DFT results

[r²SCAN+D4] Li3Cu(C6H4O3N)4·4H2O in P1: bulk modulus K = 22 GPa
[r²SCAN+U] KLiNi6Sb2O12 in C2/m, no. 12: bulk modulus K = 77 GPa
[r²SCAN+rVV10] Bi2MgO4 in R-3m, no. 166: bulk modulus K = 64 GPa
[r²SCAN+rVV10] Sn2TeSe in R3m, no. 160: bulk modulus K = 39 GPa